body-centered cubic tin by r2SCAN => plasma frequency 11.68 eV, rms Fermi velocity 15.9 ×10⁵ m/s, resistivity times mean free path 5.85 ×10⁻¹⁶ Ω m²